DFT results

* tetragonal Be1 Cu7 in P4/mmm, no. 123, (102) facet: r2SCAN surface energy 1.83 J/m2
* orthorhombic Ca2 In1 N4 P1 in Pmn21, no. 31, (210) facet: LDA surface energy 1.08 J/m2
* monoclinic C2 Ta2 Ti1 in C2/c, no. 15, (10-1) facet: r2SCAN surface energy 2.09 J/m2
* hexagonal B3 Rh7 in P63mc, no. 186, (10-10) facet: r2SCAN surface energy 2.18 J/m2